DFT results

compound, case, functional, remark, "N 1s BE (vs. E_vac of the adsorbate-free surface, one-point calibration to experiment) [eV]", N 1s binding energy shift relative to the substrate peak [eV], ΔBE_initial(N 1s) vs. substrate peak [eV], N 1s final-state shift vs. the substrate line [eV]
clean AlN(10-10) slab, "surface N atom (bonded to 3 Al, and to In of the adsorbate; level with the adsorbate-free surface's top heavy atom; one of 2 alike) beside intact adsorbed InMe3, coverage 1.08 per nm²", r2SCAN ΔSCF on r2SCAN+rVV10 geometries, "its lab check passed, but had no case like this; partly dissociated, with a bond stretched by over 18%; at best metastable, as a reacted form is lower", 401.19, 0.08, 0.31, -0.23